Simulation summary

At the HSE06, as a correction to r²SCAN+rVV10 level, a (10-14) slab of O3-LiCrO2 shows an E_vac − E_VBM (HSE06) of 5.64 eV and an EA (HSE06) of 0.65 eV.